Calculations on the reaction Ru(tmm)(CO)3 → C7H5O3Ru* + H* (by C-H scission; Ru(tmm)(CO)3 = tricarbonyl(trimethylenemethane)ruthenium) on Cu(110) (clean surface) (1.08 nm² cell, gas at 10 Pa) with transition-state theory on rev-vdW-DF2//r2SCAN+rVV10 (remark: this method missed its lab check on sticking probabilities; a higher saddle may lie on the way; the adsorbed molecule has a nearly broken bond; with estimated vibrations) yield an E_a(from adsorbed state, 250 °C) in the Arrhenius rate law of 1.04 eV and a log10(k/s⁻¹) from the adsorbed state at 250 °C of 3.6.